Relaxed structures from a DFT study of the C vacancy at the Si core of the 30° Shockley partial in SiC (F-43m)

They can include metastable forms and reference structures, such as a clean host or a free molecule. Learned potentials proposed many of the starting structures, and made any amorphous part.

The defect in the dipole's cell (C287Si288, charge -2), relaxed in r2SCAN:
575
Lattice="16.4965 -15.1155 0.7512 15.6266 15.1155 -0.6638 0 0 12.3218" pbc="T T T"
C 9.605 7.235 -0.26
Si 20.346 5.345 -0.18
C 20.326 7.226 -0.18
Si 11.399 7.859 -0.181
Si 22.093 7.865 -0.238
C 11.416 9.756 -0.16
C 16.867 2.198 -0.05
Si 13.276 2.829 -0.085
Si 18.629 2.829 -0.079
C 13.226 4.713 -0.139
C 18.581 4.713 -0.129
Si 15.005 5.339 -0.121
C 14.988 7.225 -0.132
Si 16.766 7.849 -0.132
C 16.77 9.736 -0.106
Si 13.211 10.373 -0.105
Si 18.546 10.36 -0.127
C 18.566 12.246 -0.073
Si 11.673 0.304 0.049
Si 16.961 0.314 0.05
C 13.255 12.266 -0.036
Si 15.056 12.897 -0.02
Si 15.275 -2.198 0.147
C 9.977 -0.361 0.119
C 15.195 -0.316 0.061
C 20.664 -0.285 0.097
C 13.509 -2.83 0.172
C 18.884 -2.817 0.186
Si 9.992 -2.247 0.231
Si 20.672 -2.184 0.215
C 22.511 -5.333 0.336
C 6.464 -5.387 0.448
Si 8.254 -4.809 0.363
Si 24.28 -4.64 0.437
C 8.275 -2.989 0.361
C 24.254 -2.649 0.434
Si 4.704 -2.235 0.545
Si 26.108 -2.14 0.667
C 4.731 -0.338 0.657
Si 3.044 0.318 0.742
C 31.67 -0.321 0.839
C 26.229 -0.248 0.911
Si 29.913 0.32 0.886
C 3.234 2.209 0.913
Si 5.059 2.821 0.977
Si 26.529 2.91 1.112
C 5.098 4.712 1.062
C 24.768 2.393 1.222
C 26.553 4.781 1.152
Si 6.907 5.318 1.195
C 7.368 -0.498 1.263
C 8.787 2.147 1.322
C 10.526 4.704 1.335
Si 22.998 5.394 1.271
C 22.986 7.261 1.285
Si 8.706 7.874 1.254
Si 24.514 0.553 1.355
Si 10.572 2.811 1.391
Si 21.292 2.823 1.375
C 15.907 4.71 1.427
C 21.247 4.718 1.351
Si 12.317 5.334 1.386
Si 17.683 5.334 1.412
C 12.302 7.229 1.37
C 17.66 7.221 1.403
Si 19.435 7.845 1.372
Si 14.092 7.85 1.407
C 14.101 9.743 1.433
C 19.431 9.729 1.395
Si 15.888 10.367 1.445
C 14.187 2.197 1.478
C 19.535 2.197 1.462
Si 15.961 2.823 1.477
C 15.926 12.259 1.506
Si 17.714 12.892 1.494
C 12.533 -0.321 1.626
C 17.884 -0.318 1.597
Si 9.006 0.272 1.575
Si 14.294 0.31 1.591
Si 19.658 0.312 1.583
C 14.397 -12.9 1.681
Si 16.182 -12.271 1.666
C 16.229 -10.382 1.727
Si 18.017 -9.757 1.743
Si 16.227 -4.717 1.747
C 16.183 -2.831 1.699
Si 12.618 -2.206 1.712
Si 17.957 -2.205 1.701
Si 12.695 -9.726 1.77
C 18.028 -7.869 1.769
C 12.695 -7.848 1.792
Si 14.47 -7.225 1.766
Si 19.817 -7.248 1.81
C 19.803 -5.362 1.797
C 14.45 -5.342 1.756
Si 10.893 -4.729 1.816
C 21.529 -2.866 1.801
C 10.859 -2.848 1.783
Si 7.36 -2.3 1.841
C 23.413 -7.887 1.93
Si 9.138 -7.24 1.889
C 9.126 -5.373 1.906
Si 21.589 -4.737 1.851
C 25.209 -5.322 1.988
Si 5.576 -4.764 2.004
C 5.588 -2.892 2.035
Si 23.263 -2.138 2.019
Si 27.014 -4.718 2.118
Si 5.795 0.275 2.115
C 27.043 -2.819 2.188
Si 28.862 -2.211 2.259
C 2.181 -0.327 2.274
Si 0.432 0.315 2.321
C 28.988 -0.313 2.393
Si 27.242 0.344 2.454
C 5.987 2.152 2.509
C 27.373 2.236 2.623
Si 25.659 5.386 2.715
Si 7.817 2.747 2.785
Si 23.887 2.933 2.781
C 7.813 4.663 2.769
C 23.875 4.791 2.795
Si 9.605 5.323 2.847
C 9.606 7.23 2.819
Si 22.094 7.867 2.843
C 22.203 2.102 2.869
C 13.222 4.709 2.942
C 18.581 4.709 2.948
Si 20.349 5.337 2.896
C 14.987 7.225 2.948
C 20.327 7.222 2.899
Si 16.767 7.85 2.949
Si 11.398 7.859 2.897
C 11.413 9.758 2.917
C 11.487 2.186 2.973
C 16.866 2.195 3.026
Si 13.269 2.822 2.997
Si 18.628 2.824 2.994
Si 15.002 5.337 2.959
C 16.775 9.74 2.973
Si 13.208 10.374 2.974
Si 18.556 10.364 2.953
C 13.247 12.269 3.041
C 18.596 12.257 3.005
C 20.503 -0.353 3.15
C 15.204 -0.321 3.135
Si 22.32 0.071 3.051
Si 11.59 0.306 3.14
Si 16.962 0.31 3.119
Si 15.046 12.897 3.059
C 17.054 -12.906 3.196
Si 13.523 -12.261 3.239
Si 18.852 -12.276 3.211
Si 15.276 -2.204 3.226
C 9.794 -0.341 3.219
C 13.565 -10.373 3.294
C 18.902 -10.388 3.284
Si 20.7 -9.767 3.343
Si 15.344 -9.748 3.277
C 15.352 -7.863 3.302
Si 11.802 -7.231 3.345
Si 17.131 -7.238 3.306
C 11.786 -5.356 3.341
C 17.115 -5.355 3.297
Si 13.554 -4.719 3.297
Si 18.893 -4.733 3.319
C 18.838 -2.854 3.272
C 13.515 -2.839 3.251
Si 9.947 -2.215 3.316
Si 20.603 -2.23 3.296
C 10.031 -7.865 3.401
C 20.717 -7.875 3.364
Si 22.511 -7.248 3.445
C 22.516 -5.347 3.419
C 6.455 -5.374 3.53
Si 8.217 -4.732 3.45
Si 24.313 -4.706 3.509
C 8.18 -2.815 3.453
C 24.337 -2.807 3.503
Si 4.765 -2.244 3.622
Si 26.159 -2.192 3.736
C 4.942 -0.351 3.714
Si 3.141 0.302 3.804
C 31.635 -0.321 3.919
Si 24.698 0.505 3.902
C 26.354 -0.303 3.981
Si 29.881 0.32 3.968
C 3.257 2.196 3.986
Si 5.074 2.808 4.051
C 5.104 4.704 4.135
Si 26.526 2.898 4.193
C 26.544 4.768 4.235
C 24.769 2.317 4.294
Si 6.909 5.313 4.273
Si 8.711 7.86 4.341
C 8.753 2.128 4.422
Si 21.288 2.778 4.437
C 10.518 4.694 4.418
C 21.248 4.687 4.412
Si 22.994 5.379 4.352
C 12.3 7.225 4.45
C 22.982 7.25 4.363
C 19.522 2.183 4.535
Si 10.559 2.796 4.479
C 15.907 4.709 4.506
Si 12.314 5.329 4.467
Si 17.682 5.332 4.489
C 17.658 7.219 4.483
Si 14.09 7.848 4.486
Si 19.433 7.841 4.45
C 14.1 9.743 4.511
C 19.427 9.724 4.478
Si 15.888 10.366 4.523
C 14.188 2.195 4.556
Si 15.962 2.82 4.554
C 15.927 12.259 4.579
Si 17.716 12.893 4.565
Si 16.174 -12.271 4.746
C 12.538 -0.326 4.674
C 17.845 -0.328 4.682
C 23.227 -0.32 4.686
Si 14.295 0.308 4.653
Si 19.603 0.298 4.655
C 14.386 -12.901 4.761
C 16.225 -10.382 4.808
Si 18.015 -9.754 4.824
Si 14.465 -7.231 4.848
C 14.444 -5.348 4.84
Si 16.22 -4.724 4.829
C 10.858 -2.856 4.838
C 16.169 -2.839 4.784
Si 12.616 -2.211 4.779
Si 17.937 -2.214 4.786
Si 8.936 0.263 4.827
Si 12.69 -9.734 4.851
C 12.689 -7.855 4.876
C 18.029 -7.866 4.85
Si 9.135 -7.25 4.95
Si 19.82 -7.244 4.891
C 19.811 -5.352 4.876
Si 10.892 -4.736 4.883
Si 21.603 -4.722 4.932
C 21.574 -2.829 4.875
C 23.415 -7.894 5.011
C 9.125 -5.382 4.951
Si 23.377 -2.184 4.955
C 25.218 -5.35 5.078
Si 5.572 -4.77 5.096
C 5.575 -2.902 5.148
Si 7.337 -2.295 5.103
Si 27.017 -4.73 5.206
C 27.052 -2.828 5.284
Si 28.865 -2.21 5.347
C 2.192 -0.325 5.317
Si 0.437 0.315 5.374
Si 5.719 0.291 5.368
C 28.975 -0.312 5.496
Si 27.214 0.343 5.565
C 5.954 2.176 5.607
C 7.34 -0.488 5.682
C 27.365 2.233 5.707
Si 25.654 5.388 5.797
Si 7.798 2.761 5.877
Si 23.891 2.893 5.86
C 7.808 4.67 5.853
C 23.883 4.769 5.868
Si 9.604 5.322 5.932
C 9.608 7.225 5.905
Si 22.092 7.856 5.92
C 22.164 2.208 5.994
C 13.225 4.713 6.022
C 18.579 4.705 6.026
Si 15.004 5.338 6.039
Si 20.347 5.326 5.968
C 14.986 7.225 6.029
C 20.327 7.212 5.972
Si 16.765 7.848 6.028
Si 11.4 7.855 5.98
C 11.419 9.752 6.001
Si 18.545 10.36 6.032
Si 22.257 0.33 6.124
C 11.504 2.187 6.053
C 16.862 2.193 6.107
Si 13.276 2.827 6.076
Si 18.625 2.821 6.073
C 16.768 9.736 6.054
Si 13.212 10.372 6.055
C 18.564 12.246 6.087
C 13.26 12.266 6.121
Si 15.058 12.897 6.139
C 15.181 -0.321 6.221
C 20.507 -0.315 6.204
Si 11.673 0.303 6.21
Si 16.941 0.308 6.203
C 17.057 -12.906 6.269
Si 13.518 -12.265 6.321
Si 18.856 -12.277 6.285
C 13.502 -2.836 6.334
C 18.857 -2.838 6.344
Si 15.265 -2.204 6.309
C 9.978 -0.363 6.28
C 13.563 -10.376 6.376
C 18.904 -10.388 6.358
Si 20.702 -9.77 6.419
Si 15.343 -9.748 6.358
C 15.353 -7.863 6.383
C 20.72 -7.875 6.443
Si 11.796 -7.228 6.427
Si 17.133 -7.235 6.387
C 17.12 -5.351 6.376
C 11.776 -5.35 6.423
Si 13.546 -4.717 6.379
Si 18.9 -4.722 6.398
Si 9.991 -2.249 6.393
Si 20.63 -2.198 6.364
C 10.022 -7.853 6.482
Si 22.513 -7.248 6.524
C 22.519 -5.344 6.499
Si 8.253 -4.813 6.524
C 8.274 -2.993 6.522
C 24.326 -2.785 6.549
C 6.463 -5.393 6.607
Si 24.313 -4.7 6.582
Si 4.702 -2.235 6.706
Si 26.145 -2.179 6.823
C 4.73 -0.339 6.817
Si 3.042 0.318 6.902
C 31.669 -0.321 6.994
Si 29.912 0.319 7.04
C 26.298 -0.285 7.089
C 3.233 2.209 7.073
Si 5.059 2.82 7.138
C 5.098 4.712 7.223
Si 26.52 2.899 7.276
C 26.545 4.77 7.315
C 7.368 -0.498 7.423
C 24.751 2.349 7.387
Si 6.908 5.317 7.357
Si 22.997 5.386 7.427
C 22.986 7.255 7.443
Si 8.71 7.868 7.421
C 8.788 2.147 7.484
Si 21.275 2.842 7.538
C 10.526 4.704 7.5
C 21.24 4.725 7.506
Si 12.318 5.334 7.549
C 12.302 7.229 7.534
Si 19.434 7.845 7.526
C 14.188 2.196 7.641
C 19.522 2.201 7.622
Si 10.573 2.811 7.555
Si 15.963 2.821 7.638
C 15.908 4.709 7.587
Si 17.684 5.332 7.569
C 17.66 7.22 7.561
Si 14.091 7.85 7.569
C 14.1 9.744 7.596
C 19.43 9.728 7.551
Si 15.887 10.367 7.607
C 23.091 -0.319 7.662
Si 9.006 0.271 7.736
Si 19.606 0.314 7.728
Si 24.726 0.529 7.727
C 15.925 12.26 7.668
Si 17.714 12.892 7.655
C 14.394 -12.901 7.839
Si 16.18 -12.271 7.825
C 12.534 -0.322 7.79
C 17.853 -0.321 7.76
Si 14.295 0.31 7.757
C 16.229 -10.382 7.887
Si 18.018 -9.755 7.903
Si 12.691 -9.733 7.931
C 18.031 -7.866 7.93
Si 14.467 -7.228 7.927
C 14.447 -5.346 7.918
Si 16.224 -4.72 7.908
C 10.859 -2.849 7.945
C 16.177 -2.835 7.86
C 21.559 -2.829 7.95
Si 12.617 -2.207 7.875
Si 17.948 -2.208 7.861
C 12.691 -7.853 7.954
Si 9.137 -7.244 8.049
Si 19.821 -7.242 7.97
C 19.811 -5.351 7.955
Si 10.892 -4.731 7.977
Si 21.6 -4.72 8.009
Si 7.36 -2.301 8.001
Si 23.335 -2.167 7.987
C 23.415 -7.889 8.093
C 9.125 -5.376 8.066
C 25.218 -5.336 8.155
Si 5.575 -4.763 8.162
C 5.587 -2.891 8.195
Si 27.021 -4.729 8.285
Si 5.795 0.275 8.275
C 27.06 -2.832 8.357
Si 28.875 -2.216 8.423
C 2.18 -0.327 8.434
Si 0.432 0.315 8.481
C 29.025 -0.32 8.563
Si 27.293 0.328 8.639
C 5.987 2.153 8.67
C 27.378 2.231 8.785
Si 7.818 2.748 8.947
C 7.814 4.665 8.932
Si 25.663 5.395 8.878
Si 23.893 2.955 8.959
C 23.881 4.807 8.956
Si 9.605 5.326 9.013
C 9.604 7.236 8.989
Si 22.095 7.874 8.999
C 11.488 2.187 9.136
C 22.169 2.232 9.075
C 13.223 4.71 9.104
C 18.581 4.715 9.109
Si 15.004 5.337 9.121
Si 20.344 5.358 9.053
C 14.989 7.225 9.109
C 20.326 7.236 9.054
Si 16.769 7.85 9.109
Si 11.398 7.86 9.063
C 16.776 9.74 9.134
C 11.412 9.758 9.087
Si 13.207 10.373 9.14
Si 18.556 10.364 9.113
Si 22.226 0.338 9.19
C 16.869 2.198 9.191
Si 13.271 2.823 9.159
Si 18.628 2.83 9.159
C 13.247 12.267 9.211
C 18.596 12.257 9.165
Si 15.047 12.897 9.225
C 15.212 -0.318 9.306
C 20.5 -0.31 9.296
Si 11.591 0.307 9.303
Si 16.971 0.315 9.293
C 17.054 -12.905 9.355
Si 13.527 -12.261 9.399
Si 18.853 -12.275 9.371
C 18.904 -10.385 9.444
Si 15.347 -9.745 9.437
C 13.519 -2.836 9.414
C 18.861 -2.833 9.425
Si 15.281 -2.201 9.39
Si 20.632 -2.194 9.447
C 9.796 -0.34 9.381
C 13.568 -10.372 9.455
Si 20.701 -9.762 9.504
C 15.355 -7.859 9.463
C 20.72 -7.867 9.524
Si 11.805 -7.227 9.506
Si 17.136 -7.231 9.467
C 11.789 -5.352 9.502
C 17.123 -5.346 9.456
Si 13.556 -4.716 9.459
Si 18.903 -4.718 9.477
Si 9.948 -2.214 9.478
C 10.034 -7.858 9.562
Si 22.514 -7.238 9.604
C 22.521 -5.331 9.576
Si 8.218 -4.729 9.61
C 8.18 -2.813 9.613
C 24.329 -2.748 9.613
C 6.456 -5.369 9.687
Si 24.311 -4.673 9.656
Si 4.765 -2.243 9.782
Si 26.171 -2.182 9.898
C 4.942 -0.35 9.874
Si 3.141 0.303 9.965
C 31.645 -0.322 10.086
Si 29.897 0.32 10.138
Si 24.789 0.54 10.081
C 3.257 2.197 10.147
C 26.425 -0.311 10.18
Si 5.074 2.811 10.211
C 5.105 4.708 10.295
Si 26.543 2.915 10.361
C 26.556 4.783 10.396
Si 6.91 5.319 10.433
C 24.789 2.357 10.477
Si 22.996 5.411 10.511
C 22.986 7.273 10.522
Si 8.703 7.885 10.505
C 8.753 2.129 10.583
Si 10.559 2.798 10.641
Si 21.276 2.877 10.609
C 10.519 4.696 10.58
C 21.238 4.752 10.581
Si 12.315 5.33 10.629
C 12.301 7.226 10.613
C 17.66 7.221 10.644
Si 14.092 7.848 10.648
Si 19.434 7.846 10.612
C 19.428 9.728 10.639
C 23.218 -0.261 10.701
C 14.191 2.197 10.718
C 19.535 2.21 10.708
Si 15.964 2.823 10.719
C 15.909 4.711 10.668
Si 17.684 5.335 10.653
C 14.101 9.742 10.674
Si 15.889 10.366 10.685
C 15.928 12.259 10.743
Si 17.717 12.893 10.727
C 12.542 -0.323 10.837
Si 14.3 0.311 10.818
Si 19.663 0.327 10.841
C 14.392 -12.899 10.922
Si 16.178 -12.268 10.907
C 16.187 -2.827 10.945
Si 12.62 -2.208 10.941
Si 17.964 -2.201 10.948
C 17.891 -0.313 10.864
C 16.229 -10.378 10.968
Si 12.699 -9.724 11.012
Si 18.018 -9.749 10.984
C 18.033 -7.86 11.011
C 12.697 -7.846 11.036
Si 14.472 -7.223 11.008
C 14.453 -5.34 11.001
C 19.818 -5.34 11.035
Si 10.895 -4.73 11.044
Si 16.23 -4.714 10.99
C 10.861 -2.851 10.999
C 21.58 -2.807 11.025
Si 8.936 0.265 10.988
Si 9.14 -7.237 11.11
Si 19.824 -7.235 11.051
C 9.129 -5.373 11.112
Si 21.607 -4.704 11.087
Si 23.354 -2.117 11.069
C 23.414 -7.884 11.171
C 25.2 -5.3 11.246
Si 5.573 -4.767 11.256
C 5.576 -2.9 11.308
Si 7.338 -2.293 11.263
Si 27.01 -4.717 11.374
C 27.033 -2.822 11.459
Si 28.857 -2.206 11.517
C 2.194 -0.325 11.48
Si 0.441 0.315 11.54
Si 5.719 0.292 11.529
C 28.99 -0.31 11.671
Si 27.233 0.349 11.741
C 7.34 -0.486 11.843
C 5.954 2.177 11.768
C 27.38 2.241 11.871
Si 7.798 2.763 12.037
Si 23.915 2.969 12.022
C 7.808 4.674 12.012
C 23.893 4.822 12.026
Si 25.668 5.412 11.957
C 22.183 2.306 12.121
Si 9.603 5.327 12.09
Si 22.458 0.471 12.236
C 11.504 2.188 12.213
C 17.058 -12.905 12.431
Si 18.857 -12.276 12.446
Si 13.528 -12.259 12.484
C 13.57 -10.37 12.536
C 18.905 -10.386 12.519
Si 15.348 -9.743 12.519
C 15.358 -7.857 12.544
Si 17.139 -7.229 12.548
C 17.129 -5.341 12.537
Si 13.553 -4.711 12.539
Si 20.703 -9.767 12.58
C 20.72 -7.871 12.603
C 10.031 -7.835 12.642
Si 11.804 -7.218 12.587
C 11.782 -5.341 12.583
Si 18.912 -4.711 12.56
Si 22.513 -7.24 12.684
